{"formula": "SiO2", "sg": "#136", "case": "rutile-type, tension parallel to [001] (other stress components fully relaxed)", "xc": "DFT-r2SCAN", "remark": "past the first instability in r2SCAN", "volumetric strain at a tensile strain of 17.5% [%]": 8.2, "volumetric strain at a tensile strain of 20% [%]": 9.6, "volumetric strain at a tensile strain of 22.5% [%]": 11.1, "volumetric strain at a tensile strain of 25% [%]": 12.7, "volumetric strain at a tensile strain of 27.5% [%]": 14.3, "volumetric strain at a tensile strain of 30% [%]": 16.1}
{"formula": "hafnium boride HfB2", "sg": "#191", "case": "AlB2 structure, sheared on the (10-10) plane in the [-12-10] direction, all other stresses zero", "xc": "DFT-r2SCAN", "change in volume when sheared to 1.4% strain [%]": 0.0, "change in volume when sheared to 3.5% strain [%]": 0.1, "change in volume when sheared to 7% strain [%]": 0.4, "change in volume when sheared to 10.5% strain [%]": 0.9, "change in volume when sheared to 14% strain [%]": 1.6, "change in volume when sheared to 17.5% strain [%]": 2.6}
{"formula": "Pt-Al compound PtAl2", "sg": "#225", "case": "fluorite phase, (110)[1-10] shear deformation with the remaining strain components free to relax", "xc": "DFT-r2SCAN", "change in volume when sheared to 1.4% strain [%]": 0.0, "change in volume when sheared to 3.5% strain [%]": 0.0, "change in volume when sheared to 7% strain [%]": 0.0, "change in volume when sheared to 10.5% strain [%]": 0.0}
{"formula": "MoSi2", "sg": "P6222", "case": "C40 structure, in shear on (0001) along [01-10], other stresses relaxed", "xc": "DFT-r2SCAN", "remark": "treated as a metal, though r2SCAN gives it a small gap", "change in volume when sheared to 21% strain [%]": 1.7, "change in volume when sheared to 22.3% strain [%]": 1.9, "change in volume when sheared to 24.5% strain [%]": 2.3, "change in volume when sheared to 28% strain [%]": 2.7}
{"formula": "tantalum nitride TaN", "sg": "#189", "case": "ε-phase, shear on the (01-10) plane in the [0001] direction, all other stresses relaxed", "xc": "DFT-r2SCAN", "change in volume when sheared to 1.4% strain [%]": 0.0, "change in volume when sheared to 3.5% strain [%]": 0.1, "change in volume when sheared to 7% strain [%]": 0.4, "change in volume when sheared to 10.5% strain [%]": 0.9, "change in volume when sheared to 14% strain [%]": 1.6, "change in volume when sheared to 17.5% strain [%]": 2.4}
{"formula": "SiC", "sg": "#216", "case": "under uniaxial strain perpendicular to (100), in-plane lattice parameters fixed", "xc": "DFT-r2SCAN", "volumetric strain at a tensile strain of 18% [%]": 18.0, "volumetric strain at a tensile strain of 21% [%]": 21.0, "volumetric strain at a tensile strain of 24% [%]": 24.0, "volumetric strain at a tensile strain of 27% [%]": 27.0, "volumetric strain at a tensile strain of 30% [%]": 30.0}
{"formula": "titanium silicide TiSi2", "sg": "#180", "case": "C40, [01-10](0001) shear, all other σ_ij = 0", "xc": "DFT-r2SCAN", "change in volume when sheared to 21% strain [%]": -0.1, "change in volume when sheared to 23.5% strain [%]": 0.1, "change in volume when sheared to 24.5% strain [%]": 0.2, "change in volume when sheared to 25.4% strain [%]": 0.4, "change in volume when sheared to 26.2% strain [%]": 0.6, "change in volume when sheared to 28% strain [%]": 0.8}
{"formula": "Y2O3", "sg": "Ia-3", "case": "bixbyite-type structure, in tension along [100], other stresses relaxed", "xc": "DFT-r2SCAN", "volumetric strain at a tensile strain of 15% [%]": 6.1, "volumetric strain at a tensile strain of 17.5% [%]": 7.5}
{"formula": "vanadium nitride VN", "sg": "#225", "case": "under (001)[110] shear, all other stress components relaxed", "xc": "DFT-r2SCAN", "remark": "in r2SCAN the structure is unstable, or nearly so, even before it's strained; run without spin, though a magnetic state lies lower at the highest stress", "change in volume when sheared to 1.4% strain [%]": 0.0, "change in volume when sheared to 3.5% strain [%]": 0.0, "change in volume when sheared to 7% strain [%]": 0.0, "change in volume when sheared to 10.5% strain [%]": 0.0, "change in volume when sheared to 14% strain [%]": 0.0, "change in volume when sheared to 17.5% strain [%]": 0.0}
{"formula": "ruthenium oxide RuO2", "sg": "#136", "case": "rutile-type structure, shear on (001) along [010], other stresses relaxed", "xc": "DFT-r2SCAN", "change in volume when sheared to 35.9% strain [%]": -6.7, "change in volume when sheared to 36.8% strain [%]": -7.7, "change in volume when sheared to 38.5% strain [%]": -13.9}
{"formula": "Ir-Al compound IrAl3", "sg": "#194", "case": "Na3As structure, sheared on the (11-20) plane in the [1-100] direction, all other stresses zero", "xc": "DFT-r2SCAN", "change in volume when sheared to 18.7% strain [%]": 2.6, "change in volume when sheared to 19.2% strain [%]": 2.8, "change in volume when sheared to 19.7% strain [%]": 3.0, "change in volume when sheared to 20.1% strain [%]": 3.7, "change in volume when sheared to 21% strain [%]": 4.0}
{"formula": "indium arsenide InAs", "sg": "#216", "case": "under hydrostatic tension", "xc": "DFT-r2SCAN", "relative volume change at 0.8% mean linear strain [%]": 2.4, "relative volume change at 2% mean linear strain [%]": 6.1, "relative volume change at 4% mean linear strain [%]": 12.5, "relative volume change at 6% mean linear strain [%]": 19.1, "relative volume change at 8% mean linear strain [%]": 26.0, "relative volume change at 10% mean linear strain [%]": 33.1}